First-principles data

Ga4Cr2O9 (space group P-3c1, #165) (temperature: 300 K) was studied in r2SCAN+U, where its cubic anharmonic force as a percentage of the harmonic force at classical thermal displacements equals 13, its percent 4-phonon contribution to τ⁻¹ of heat-carrying phonons equals 5 and its wave-like tunneling share of κ_L in percent equals 4.